Computed values

Within G0W0@ωB97X-D3(BJ)//ωB97X-D3(BJ), gaseous ZnMe(NC4H8) (name: methyl(pyrrolidino)zinc) (remark: not checked against measurements) is found to have an IE of occupied level 14, numbered from the top with degenerate levels merged of 16.6 eV, an IE of occupied level 15, numbered from the top with degenerate levels merged of 16.7 eV, an IE of occupied level 16, numbered from the top with degenerate levels merged of 16.9 eV, an IE of occupied level 17, numbered from the top with degenerate levels merged of 18.9 eV, an IE of occupied level 18, numbered from the top with degenerate levels merged of 18.9 eV and an IE of occupied level 19, numbered from the top with degenerate levels merged of 21.8 eV.
Within G0W0@ωB97X-D3(BJ)//ωB97X-D3(BJ), gaseous Zn(O2CH)2 (name: bis(formato)zinc) (remark: not checked against measurements) is found to have an IE of occupied level 14, numbered from the top with degenerate levels merged of 31.0 eV and an IE of occupied level 15, numbered from the top with degenerate levels merged of 34.0 eV.
Within G0W0@ωB97X-D3(BJ)//ωB97X-D3(BJ), gaseous SiMe3(CH2tBu) (name: trimethyl(neopentyl)silane) (remark: not checked against measurements) is found to have an IE of occupied level 14, numbered from the top with degenerate levels merged of 21.8 eV, an IE of occupied level 15, numbered from the top with degenerate levels merged of 22.2 eV, an IE of occupied level 16, numbered from the top with degenerate levels merged of 23.0 eV and an IE of occupied level 17, numbered from the top with degenerate levels merged of 25.6 eV.
gaseous MgCpPh (name: (cyclopentadienyl)(phenyl)magnesium) was studied in G0W0@ωB97X-D3(BJ)//ωB97X-D3(BJ) (remark: not checked against measurements), where its IE of occupied level 14, numbered from the top with degenerate levels merged equals 18.1 eV, its IE of occupied level 15, numbered from the top with degenerate levels merged equals 18.8 eV, its IE of occupied level 16, numbered from the top with degenerate levels merged equals 22.7 eV, its IE of occupied level 17, numbered from the top with degenerate levels merged equals 25.7 eV and its IE of occupied level 18, numbered from the top with degenerate levels merged equals 27.1 eV.
Within G0W0@ωB97X-D3(BJ)//ωB97X-D3(BJ), gaseous GaMe3(py) (name: trimethyl(pyridine)gallium) (remark: not checked against measurements) is found to have an IE of occupied level 14, numbered from the top with degenerate levels merged of 18.6 eV, an IE of occupied level 15, numbered from the top with degenerate levels merged of 20.7 eV, an IE of occupied level 16, numbered from the top with degenerate levels merged of 21.2 eV, an IE of occupied level 17, numbered from the top with degenerate levels merged of 21.3 eV, an IE of occupied level 18, numbered from the top with degenerate levels merged of 21.5 eV and an IE of occupied level 19, numbered from the top with degenerate levels merged of 23.9 eV.
Within G0W0@ωB97X-D3(BJ)//ωB97X-D3(BJ), gaseous ZnCl2(NMe3) (name: dichloro(trimethylamine)zinc) (remark: not checked against measurements) is found to have an IE of occupied level 14, numbered from the top with degenerate levels merged of 17.5 eV, an IE of occupied level 15, numbered from the top with degenerate levels merged of 18.0 eV, an IE of occupied level 16, numbered from the top with degenerate levels merged of 21.2 eV, an IE of occupied level 17, numbered from the top with degenerate levels merged of 23.7 eV, an IE of occupied level 18, numbered from the top with degenerate levels merged of 24.1 eV and an IE of occupied level 19, numbered from the top with degenerate levels merged of 30.1 eV.
gaseous AlMe2(StBu) (name: (tert-butanethiolato)dimethylaluminium) was studied in G0W0@ωB97X-D3(BJ)//ωB97X-D3(BJ) (remark: not checked against measurements), where its IE of occupied level 14, numbered from the top with degenerate levels merged equals 21.6 eV, its IE of occupied level 15, numbered from the top with degenerate levels merged equals 21.7 eV, its IE of occupied level 16, numbered from the top with degenerate levels merged equals 22.5 eV and its IE of occupied level 17, numbered from the top with degenerate levels merged equals 25.8 eV.